## BaF2 (barium difluoride) (Fm-3m, no. 225), decohesion between adjacent (100) planes, CaF2-type lattice, split-layer cleavage with F outermost on each face
r2SCAN meta-GGA results
remark: not checked against measurements; this cut was chosen for its relaxed work, and a flat one may break fewer bonds
rigid work of separation (both faces together, unrelaxed): 2.04 J/m²
peak traction (in rigid separation): 12.3 GPa
opening at the peak traction: 0.71 Å
rigid work of separation per broken bond: 0.24 eV